Simulation summary

DFT-r2SCAN run on In3GaNAs3 (Amm2) finished: density = 5.747 g/cm³, nearest-neighbor distance averaged over all atoms = 2.395 Å, cell length a = 4.011 Å, b = 8.206 Å, c-axis length = 11.46 Å, average distance from the N site to its 4 nearest neighbors = 2.256 Å